crystal, symmetry, case, theory, result
CsCl-type RhIn, Pm-3m, (210) surface, r²SCAN+rVV10, WF 4.45 eV
CuTcO4, P3121, -, DFT-r2SCAN, bulk modulus K 9 GPa
rhombohedral SnPd₄, R-3m, -, DFT-r2SCAN, net spin moment 0.00 μ_B/atom
triclinic FeSi₂₂O₄₈As, P1, -, DFT-r2SCAN, elastic shear modulus 40 GPa; Young's modulus E 89 GPa
triclinic Lu₂CoS₂O₁₄Te₂, P-1, neutral V_O, r²SCAN+U, total magnetic moment change ΔM upon vacancy formation 0.00 Bohr magnetons
tetragonal Ba₂OTe, P4/nmm, -, DFT-r2SCAN, net spin moment 0.00 μ_B/atom
monoclinic SnBeZnSiN₄, Pc, (010) face, DFT-r2SCAN, γ_surf 1.79 J m-2
monoclinic Mg₆Y₆N₄Se₇Br₂F₂, C2/m, -, DFT-r2SCAN, theoretical energy gap 2.64 eV
tetragonal Ir₅MnZr₂B₂, P4/mbm, (110) face, DFT-r2SCAN, γ_surf 2.56 J m-2
rhombohedral Ni₃La₄O₁₂, R-3, -, DFT-r2SCAN, theoretical density 6.99 g/cm3; decomposition energy ΔE_d (compound minus competing phases) 17 meV/atom; cohesive energy 5.80 eV atom⁻¹
LuSn2NbO6, R3, -, DFT-r2SCAN, bulk modulus K 29 GPa
monoclinic W₂La₅O₁₂, C2/m, -, r²SCAN+U, elastic shear modulus 60 GPa; Young's modulus E 159 GPa
monoclinic Ti₃AuCl₅, Cm, -, DFT-HSE06, theoretical lowest direct bandgap 1.06 eV; theoretical band gap including spin-orbit coupling 1.02 eV
Ru8Al4Ge3Si3, P4mm, -, DFT-r2SCAN, ΔH_f -0.59 eV atom⁻¹
BaPdGe3, I4mm, -, DFT-r2SCAN, net spin moment 0.00 μ_B/atom
orthorhombic Al₃LaC₃, Pnma, -, DFT-r2SCAN, ΔH_f -0.27 eV atom⁻¹